vdW-DF2 predicts that FeCo2 (R3m) has a magnetic moment per atom of 1.87 μB per atom.
DFT (PBE) predicts that a sheet of VSn2S6 (+2% biaxial strain in its plane) has a magnetic moment per atom of 0.11 μB per atom.